Calculations on monoclinic ordered Mg₁.₅Zn₀.₅OS (space group No. 5) with TPSS (remark: doubtful: it includes the strain energy of another functional's geometry) yield an energy relative to the composition-weighted average of Zn₂OS and Mg₂OS in their I4̄2d forms of -3.058 meV/atom.